When cubic Br2CdCl6Na6 (Fm-3m) is calculated with r2SCAN+rVV10, the electric field gradient (EFG) V_zz at sodium nuclei is 0.26 ×10²¹ V/m², the electric field gradient asymmetry η at the sodium nucleus is 0.80, the magnitude of the Na quadrupole coupling constant is 0.645 MHz, the maximum sodium nuclear quadrupole resonance (NQR) frequency is 0.355 MHz, the electric field gradient (EFG) V_zz at cadmium nuclei is 0.00 ×10²¹ V/m² and the electric field gradient (EFG) V_zz at bromine nuclei is 0.00 ×10²¹ V/m².
When triclinic C24H16Br4Cu2FeN8 (P-1) is calculated with r2SCAN+rVV10, the elastic constant C11 is 31.0 GPa, the elastic constant C12 is 18.2 GPa, the elastic constant C13 is 13.5 GPa, the elastic constant C22 is 42.4 GPa, the elastic constant C23 is 14.5 GPa and the elastic constant C33 is 37.4 GPa.